Calculated properties

transition-state theory on optB88-vdW//r2SCAN+rVV10 predicts that the reaction Ru(C6H6)(chd) → Ru(chd)* + C6H6* (Ru(C6H6)(chd) = (benzene)(1,3-cyclohexadiene)ruthenium) at a full inhibitor layer of bis(dimethylamino)dimethylsilane (bound by SiMe2(NMe2)2 → SiC6H17N2* + ½ H2; 1.9 per nm²) on bare Ru(0001) slab (1.57 nm² cell, gas at 10 Pa) (remark: not checked against measurements; a higher saddle may lie on the way; an unconfirmed saddle; the inhibitors move aside, over an unknown barrier; the product can fall back, so it assumes a further step that takes 1 s; with estimated vibrations) has a log10 of the net rate per site in s⁻¹, ignoring competing reactions (150 °C) of -6.4, a log10 of the net rate per site in s⁻¹, ignoring competing reactions (250 °C) of -6.2 and a log10 of the net rate per site in s⁻¹, ignoring competing reactions (350 °C) of -7.4.
transition-state theory on optB88-vdW//r2SCAN+rVV10 gives the reaction MoO2Cl2 → MoO2Cl* + Cl* at a full inhibitor layer of (dimethylamino)trimethylsilane (bound by SiMe3(NMe2) → SiC3H9* + C2H6N*; 0.8 per nm²) on clean a-HfO2 surface (1.19 nm² cell, gas at 10 Pa) (remark: not checked against measurements; one patch of a glass that a learned potential made; the product can fall back, so it assumes a further step that takes 1 s; with estimated vibrations) a log10 of the net rate per site in s⁻¹, ignoring competing reactions (250 °C) of -1.5, a log10 of the net rate per site in s⁻¹, ignoring competing reactions (400 °C) of -3.8 and a log10 of the net rate per site in s⁻¹, ignoring competing reactions (550 °C) of -5.5.
transition-state theory on rev-vdW-DF2//r2SCAN+rVV10 gives the reaction O-H* + CoCp(CO)2 → O-Co(CO)2* + CpH (CoCp(CO)2 = dicarbonyl(cyclopentadienyl)cobalt) on amorphous Al2O3 surface with an OH density of 7.2 nm⁻² (1.11 nm² cell, gas at 10 Pa) (remark: this method missed its lab check on sticking probabilities; includes a surface proton's move; one patch of a glass that a learned potential made; the slab has a lower form) a log10 of the net rate per site in s⁻¹, ignoring competing reactions (150 °C) of -8.8, a log10 of the net rate per site in s⁻¹, ignoring competing reactions (250 °C) of -7.3, a log10 of the net rate per site in s⁻¹, ignoring competing reactions (350 °C) of -6.3 and a log10 of the net rate per site in s⁻¹, ignoring competing reactions (450 °C) of -5.6.
transition-state theory on HSE06-D3(BJ)//r2SCAN+rVV10 gives the reaction O-[C3H9Si]* + RuCp2 → O-Ru(C5H5)* + [C3H9Si]C5H5 (RuCp2 = bis(cyclopentadienyl)ruthenium) at a full inhibitor layer of (dimethylamino)trimethylsilane (bound by SiMe3(NMe2) + H* → SiC3H9* + C2H7N; 0.7 per nm²) on methylated amorphous SiO2 with 2.8 Si-CH3/nm² and 1.4 OH/nm² (model of SiOCH) (1.45 nm² cell, gas at 10 Pa) (remark: not checked against measurements; a higher saddle may lie on the way; from a constrained structure, not a true saddle; one patch of a glass that a learned potential made; the slab may have a lower form; with estimated vibrations) a log10 of the net rate per site in s⁻¹, ignoring competing reactions (150 °C) of -38.0, a log10 of the net rate per site in s⁻¹, ignoring competing reactions (250 °C) of -30.8 and a log10 of the net rate per site in s⁻¹, ignoring competing reactions (350 °C) of -25.9.